Calculated properties

Formula  Symmetry  Case  Method  Remark  E$_{vac}$ − E$_{VBM}$ [eV]
MgCdS2  R3m  (11-20) surface, 4.1 Å film  HISS  -  7.3
VHfO$_4$  C2/m  (100) surface plane, 6.0 Å thin film  r2SCAN meta-GGA  -  5.5
bismoclite (BiOCl)  -  2D sheet, 2-layer-thick film  PBE0@PBE  -  8.5
pucherite (VBiO$_4$)  -  (010) surface plane, 5.9 Å thin film  GGA-PBEsol  -  7.4
RuMgO$_4$  -  slab cut parallel to the (001) plane, thickness: approx. 10 Å, indexing: ordered cell, substitution: S for outermost O  HSE06 hybrid DFT  doubtful  6.3
CdPb$_3$S$_2$Se$_2$  R-3m  (10-10) surface plane, 6.0 Å thin film  N12  -  4.5
RbNa2H3  Immm  (100) surface, 7.6 Å film  HSE06 hybrid DFT  -  4.5
IrCs$_2$OCl$_5$  Cmcm  (001) surface plane, 8.6 Å thin film  HISS  -  7.9
Ag2Au2AsF  Fdd2  (010) surface, 3.6 Å film  GAM  -  4.8
GdNbO4  C2/c  (010) surface, 5.5 Å film  HSE06 hybrid DFT  -  8.0
HfGeS  P4/nmm  (100) surface, 7.2 Å film  HSE06 hybrid DFT  -  4.9
Cd2Zn2Se3Te  R3m  (11-20) surface, 8.4 Å film  HSE06 hybrid DFT  -  6.1